Calculated properties

Calculations on the band of the bend of OH bonded to Hf and Si (one mode per cell) at the reacting site after the step Hf-O-H* + ZrCl4 → Hf-O-ZrCl3* + HCl (earlier: HfCl4 binds at O-H and loses Cl as HCl, then H2O replaces the grafted group's Cl with OH, releasing HCl (three times)) on Q³ α-cristobalite SiO$_{2}$(101) surface (4.9 SiOH nm⁻²) (1.6 nm² cell) with PBEsol (remark: not checked against measurements; the product may have lower forms; rough, from few k-points) yield an IR band intensity per simulation cell (sum over both field directions parallel to the surface) of 100 km/mol.
Calculations on the band of the symmetric Ge-Si stretch of Si bonded to two Ge (one mode per cell) at the reacting site after the step SiH2* → Si* + H2(g) (bridging the two atoms of one dimer (Ge and Ge)) on otherwise H-covered Si(001)-2×1, with its top layer of Ge (2.4 nm² cell) with r2SCAN+rVV10 (remark: not checked against measurements; the product may have lower forms) yield a per-cell infrared absorption intensity for light polarized normal to the surface of 1.1 km/mol.